First-principles data

Calculations on the strontium cadmium hafnium oxide SrCdHf2O6 (Pmc21) with r²SCAN yield a mass density of 8.32 g/cm³, a formation energy with respect to competing phases of 26 meV per atom and a cohesion energy of 6.45 eV per atom.
With r²SCAN, we obtain for Gd8Si4O19 (P1) a mass density of 6.73 g/cm³, a formation energy with respect to competing phases of 23 meV per atom and a cohesion energy of 6.88 eV per atom.
With r²SCAN, we obtain for the yttrium cobalt boride YCo3B2 (P6/mmm) a mass density of 7.40 g/cm³, a formation energy with respect to competing phases of 34 meV per atom, a cohesion energy of 5.52 eV per atom and an electronic density of states at the Fermi level N(EF) of 0.32 per eV per atom.
With r2SCAN+rVV10, we obtain for intermetallic Cs2Au (P-3m1) a mass density of 3.94 g/cm³, a formation energy with respect to competing phases of 54 meV per atom, a cohesion energy of 1.96 eV per atom and an electronic density of states at the Fermi level N(EF) of 0.76 per eV per atom.
With r²SCAN, we obtain for the magnesium indium gallium sulfide MgInGaS4 (P4122) a mass density of 3.89 g/cm³, a formation energy with respect to competing phases of 36 meV per atom and a cohesion energy of 3.71 eV per atom.
With r²SCAN, we obtain for LaZr3C2N2 (R-3m) a mass density of 6.96 g/cm³, a formation energy with respect to competing phases of 34 meV per atom, a cohesion energy of 7.10 eV per atom and an electronic density of states at the Fermi level N(EF) of 0.19 per eV per atom.
Calculations on Zr2GeSeS4 (R3m) with r²SCAN yield a mass density of 3.87 g/cm³, a formation energy with respect to competing phases of 16 meV per atom and a cohesion energy of 5.08 eV per atom.
With HSE06, we obtain for ordered Ga0.5Al1.5O3 (Imm2) a mass density of 4.27 g/cm³ and a formation energy with respect to competing phases of 66 meV per atom.
With r²SCAN, we obtain for Sr3La5Al4Hf4O24 (R3) a mass density of 7.31 g/cm³, a formation energy with respect to competing phases of 70 meV per atom and a cohesion energy of 6.89 eV per atom.
With r2SCAN+rVV10, we obtain for As4S4 (C2/c) a mass density of 3.54 g/cm³, a formation energy with respect to competing phases of -8 meV per atom and a cohesion energy of 3.23 eV per atom. Measurements on As4S4 (realgar, P21/c) find a density of 3.56 g/cm³.
With r²SCAN, we obtain for chalcopyrite ZnGeP2 a mass density of 4.17 g/cm³, a formation energy with respect to competing phases of -42 meV per atom and a cohesion energy of 3.32 eV per atom. Measurements on it find a density of 4.17 g/cm³ (chalcopyrite).
Calculations on the titanium mercury lead carbide Ti6Hg2PbC3 (P63/mmc) with r²SCAN yield a mass density of 8.60 g/cm³, a formation energy with respect to competing phases of 0 meV per atom, a cohesion energy of 5.23 eV per atom and an electronic density of states at the Fermi level N(EF) of 0.37 per eV per atom.
Calculations on NaTaSiO5 (C2/c) with r²SCAN yield a mass density of 5.31 g/cm³, a formation energy with respect to competing phases of -18 meV per atom and a cohesion energy of 6.45 eV per atom.
With r²SCAN, we obtain for Tl2Ag2GeS4 (C222) a mass density of 5.54 g/cm³ and a cohesion energy of 3.18 eV per atom.
Calculations on spinel CdSc2Se4 with r²SCAN yield a mass density of 4.80 g/cm³, a formation energy with respect to competing phases of -4 meV per atom and a cohesion energy of 4.38 eV per atom.
With r2SCAN+rVV10, we obtain for NaAgMgSnO4 (P21/c) a mass density of 5.75 g/cm³, a formation energy with respect to competing phases of 4 meV per atom and a cohesion energy of 4.53 eV per atom.
Calculations on RbTm5TeS7 (Cm) with r2SCAN+rVV10 yield a mass density of 5.81 g/cm³ and a formation energy with respect to competing phases of 22 meV per atom.
Calculations on intermetallic TiV2Tc2Co (Cmmm) with r²SCAN yield a mass density of 8.30 g/cm³, a formation energy with respect to competing phases of 52 meV per atom, a cohesion energy of 5.60 eV per atom and an electronic density of states at the Fermi level N(EF) of 0.69 per eV per atom.
Calculations on Cu2Ti8O17 (P-1) with r2SCAN+U yield a mass density of 3.59 g/cm³ and a formation energy with respect to competing phases of 83 meV per atom.
With r²SCAN, we obtain for Ba3TeO6 (P21/c) a mass density of 6.19 g/cm³, a formation energy with respect to competing phases of 16 meV per atom and a cohesion energy of 5.02 eV per atom.
Calculations on K2Na7Ti3AlAs8 (C2) with PBEsol yield a mass density of 3.10 g/cm³ and a formation energy with respect to competing phases of 88 meV per atom.
With r2SCAN+rVV10, we obtain for CsSe3S3 (P1) a mass density of 3.50 g/cm³, a formation energy with respect to competing phases of 44 meV per atom and a cohesion energy of 2.94 eV per atom.
Calculations on Sn2Ta3HS6 (P63/mcm) with r2SCAN+rVV10 yield a mass density of 6.79 g/cm³, a formation energy with respect to competing phases of 94 meV per atom, a cohesion energy of 5.29 eV per atom and an electronic density of states at the Fermi level N(EF) of 0.17 per eV per atom.
Calculations on Pb3Sc4O12 (R3) with r²SCAN yield a mass density of 6.98 g/cm³ and a formation energy with respect to competing phases of 30 meV per atom.